Within LDA, orthorhombic Pt3NiGe2 (space group #26) is found to have a DOS within ~0.4 eV of E_F of 0.365 states/eV per atom.
A neutral vacant Ag site (site 1 of 3) in orthorhombic Ag3Ba5 (space group #69) (32-atom cell, Ba-rich) was studied in PBEsol, where its formation energy E_f equals 0.3 eV.
Within LDA, the (010) surface of WSb2S (space group C2/m) (6.4 Å film) (remark: doubtful: it includes the strain energy of another functional's geometry) is found to have a surface energy σ of 1.1 J/m2.
A (100)-cut slab of CuSrO2 (about 9 Å thick, with Zn for the outermost Cu) was studied in optB88-vdW, where its magnetization M equals 0.0 Bohr magnetons per atom.
Within r²SCAN, Si10C9Br (space group P3m1) (middle pair) (remark: doubtful: the reference from which the result counts may be unsound) is found to have a pair association energy (negative favors association) of -0.715 eV.
Neutral antisite Mo on the Se sublattice (site 9 of 10) in rhombohedral VMoTa3Se10 (space group #160) (45-atom cell, from the pure elements) was studied in SevenNet-0 (machine-learned potential) (remark: doubtful: it includes the strain energy of another functional's geometry), where its formation energy E_f equals 3.0 eV.
Within r²SCAN+D3(BJ), neutral antisite vanadium on the Nb sublattice (site 1 of 2) in orthorhombic VWNb2S8 (space group #25) (24-atom cell) is found to have a DOS within ~0.4 eV of E_F of 0.315 states/eV per atom, a spin polarization near E_F of -33.38 %, a net spin magnetization integrated over the cell of 4.899 μB and a max. atomic spin moment m_s of 1.335 μB.
Within PBEsol, a substitutional Sb impurity at the Sn site in hexagonal SnTaSe2 (space group #187) (1 in 9) is found to have a DOS within ~0.4 eV of E_F of 0.359 states/eV per atom.
A (110) slab of tetragonal Au4RhY5 (space group #123) (9.9 Å film) was studied in r²SCAN+D3(BJ)+SOC, where its WF equals 3.3 eV.
Within HSE06, tetragonal VSi2 (space group #139) is found to have a DOS within ~0.4 eV of E_F of 0.319 states/eV per atom.
Within r²SCAN, monoclinic VTiS3 (space group #11) is found to have a lattice parameter along the a axis of 6.025 Å, a lattice parameter b of 3.324 Å and a lattice parameter c of 8.563 Å.
A substitutional N impurity at the O site in rhombohedral BiZn2SbO6 (space group #148) (1 in 18) was studied in SevenNet-0 (machine-learned potential), where its substitutional energy equals 3.8 eV.